DFT results

DFT (r2SCAN) predicts that Sc6Ru5As (Immm) has a resistivity–mean free path product along the worst axis of 35.4 ×10⁻¹⁶ Ω m².
DFT (r2SCAN) gives TaNb2W5 (I4/mmm) a resistivity–mean free path product along the worst axis of 10.3 ×10⁻¹⁶ Ω m².
DFT (r2SCAN) gives Hf2Ti4In2C (Immm) a resistivity–mean free path product along the worst axis of 57.8 ×10⁻¹⁶ Ω m².
DFT (r2SCAN) gives ScZr5C6 (C2/m) a resistivity–mean free path product along the worst axis of 18.7 ×10⁻¹⁶ Ω m².
DFT (r2SCAN) gives Pd2Pt4Bi (C2/m) a resistivity–mean free path product along the worst axis of 17.1 ×10⁻¹⁶ Ω m².
DFT (r2SCAN) gives La3Ru2Ge7 (Cmmm) a resistivity–mean free path product along the worst axis of 45.3 ×10⁻¹⁶ Ω m².
DFT (r2SCAN) gives TiZn4 (Imma) a resistivity–mean free path product along the worst axis of 18.4 ×10⁻¹⁶ Ω m².
DFT (r2SCAN) predicts that Ti3Cu4In2 (P-3m1) has a resistivity–mean free path product along the worst axis of 26.1 ×10⁻¹⁶ Ω m² and a spin polarization P of the electric current of 20 %.
DFT (r2SCAN) predicts that Y2Ir4GeSi3 (P-4m2) has a resistivity–mean free path product along the worst axis of 51.4 ×10⁻¹⁶ Ω m².
DFT (r2SCAN) predicts that Cu2Al3 (R-3m) has a resistivity–mean free path product along the worst axis of 14.9 ×10⁻¹⁶ Ω m².
DFT (r2SCAN) gives Sc2Mn12Si7 (P-6) a resistivity–mean free path product along the worst axis of 66.4 ×10⁻¹⁶ Ω m² and a spin polarization P of the electric current of -6 %.
r²SCAN+rVV10 predicts that CaY4Te5 (I4/m) has a resistivity–mean free path product along the worst axis of 19.1 ×10⁻¹⁶ Ω m².
DFT (r2SCAN) gives MnAu6Al2 (C2/m) a resistivity–mean free path product along the worst axis of 43.1 ×10⁻¹⁶ Ω m².
DFT (r2SCAN) gives ErCu2Ge2 (I4/mmm) a resistivity–mean free path product along the worst axis of 19.9 ×10⁻¹⁶ Ω m².
DFT (r2SCAN) gives Hf2Zr2O (P4/mmm) a resistivity–mean free path product along the worst axis of 11.6 ×10⁻¹⁶ Ω m².
r²SCAN+rVV10 gives Ba4SI4 (C2/m) a resistivity–mean free path product along the worst axis of 104 ×10⁻¹⁶ Ω m².